Q: What does DFT (r2SCAN) give for NbFeRuZn (I-4m2)?
A: The nearest neighbours (Fe–Zn) is 2.64 Å, the nearest neighbours (Nb–Fe) is 2.64 Å and the nearest neighbours (Nb–Ru) is 2.64 Å.

Task: estimate the r2SCAN+rVV10 result for C2H6NaO3PSe (No. 14).
Answer: nearest neighbours (H–C) 1.09 Å, nearest neighbours (C–O) 1.44 Å, nearest neighbours (P–O) 1.50 Å, nearest neighbours (C–Se) 1.96 Å and nearest neighbours (Na–O) 2.25 Å

Task: estimate the r2SCAN+rVV10 result for Cs6Au2OBr2 (No. 12).
Answer: nearest neighbours (Cs–O) 2.82 Å, nearest neighbours (Cs–Br) 3.51 Å and nearest neighbours (Cs–Au) 3.54 Å

Task: estimate the DFT (r2SCAN) result for Ca2MgPt4Ge3 (P-4m2).
Answer: nearest neighbours (Pt–Ge) 2.43 Å, nearest neighbours (Mg–Pt) 2.60 Å and nearest neighbours (Ca–Ge) 3.20 Å

Task: estimate the r2SCAN+rVV10 result for Bi (No. 12).
Answer: nearest neighbours (Bi–Bi) 3.10 Å

Q: What does DFT (r2SCAN) give for CaHfO3 (I4/mcm)?
A: The nearest neighbours (Hf–O) is 2.05 Å and the nearest neighbours (Ca–O) is 2.48 Å.

Q: What does r2SCAN+rVV10 give for AgBiCl4 (No. 15)?
A: The nearest neighbours (Bi–Cl) is 2.62 Å and the nearest neighbours (Ag–Cl) is 2.70 Å.

Q: What does DFT (r2SCAN) give for Ca6RhAg2 (No. 189)?
A: The nearest neighbours (Ca–Rh) is 2.95 Å and the nearest neighbours (Ca–Ag) is 3.19 Å.

Task: estimate the DFT (r2SCAN) result for EuPO4 (P21/c).
Answer: nearest neighbours (P–O) 1.53 Å and nearest neighbours (Eu–O) 2.41 Å

Q: What does r2SCAN+rVV10 give for NbSe2 (No. 186)?
A: The nearest neighbours (Nb–Se) is 2.60 Å.

Task: estimate the DFT (r2SCAN) result for CsNa2TcO4 (No. 121).
Answer: nearest neighbours (Tc–O) 1.84 Å, nearest neighbours (Na–O) 2.38 Å and nearest neighbours (Cs–O) 2.96 Å

Q: What does r2SCAN+rVV10 give for HgAsP (Cm)?
A: The nearest neighbours (As–P) is 2.34 Å and the nearest neighbours (Hg–P) is 2.50 Å.

Task: estimate the DFT (r2SCAN) result for Li3NdTb2Se6 (C2/m).
Answer: nearest neighbours (Li–Se) 2.80 Å, nearest neighbours (Tb–Se) 2.87 Å and nearest neighbours (Nd–Se) 2.94 Å

Q: What does DFT (r2SCAN) give for MgNi2Ga2 (No. 127)?
A: The nearest neighbours (Ni–Ga) is 2.45 Å and the nearest neighbours (Mg–Ni) is 2.64 Å.

Q: What does DFT (r2SCAN) give for Zr2Rh (No. 62)?
A: The nearest neighbours (Zr–Rh) is 2.62 Å.

Task: estimate the DFT (r2SCAN) result for Ca6Pd5Ag (No. 65).
Answer: nearest neighbours (Ca–Pd) 3.01 Å and nearest neighbours (Ca–Ag) 3.10 Å

Q: What does DFT (r2SCAN) give for Th2Ni4ZnSi3 (P-4m2)?
A: The nearest neighbours (Ni–Si) is 2.34 Å, the nearest neighbours (Ni–Zn) is 2.38 Å and the nearest neighbours (Th–Ni) is 3.09 Å.

Task: estimate the DFT (r2SCAN) result for Rb4OsO4 (No. 87).
Answer: nearest neighbours (Os–O) 1.90 Å and nearest neighbours (Rb–O) 2.70 Å

Q: What does DFT (r2SCAN) give for Fe2CuGa (No. 123)?
A: The nearest neighbours (Cu–Ga) is 2.51 Å and the nearest neighbours (Fe–Fe) is 2.51 Å.

Q: What does r2SCAN+rVV10 give for BaRhPtBi2 (No. 11)?
A: The nearest neighbours (Rh–Bi) is 2.70 Å, the nearest neighbours (Pt–Bi) is 2.78 Å and the nearest neighbours (Ba–Rh) is 3.23 Å.

Q: What does r2SCAN+rVV10 give for ordered Ba0.75Sr0.25S (No. 123)?
A: The nearest neighbours (Sr–S) is 3.05 Å and the nearest neighbours (Ba–S) is 3.10 Å.

Q: What does r2SCAN+rVV10 give for Ba2PdBi5 (No. 107)?
A: The nearest neighbours (Pd–Bi) is 2.76 Å and the nearest neighbours (Ba–Bi) is 3.60 Å.

Q: What does r2SCAN+rVV10 give for Si3PH9 (No. 14)?
A: The nearest neighbours (Si–H) is 1.48 Å and the nearest neighbours (Si–P) is 2.25 Å.

Q: What does r2SCAN+rVV10 give for Tl3LaNp2S6 (No. 12)?
A: The nearest neighbours (Np–S) is 2.81 Å, the nearest neighbours (La–S) is 2.88 Å and the nearest neighbours (Tl–S) is 3.20 Å.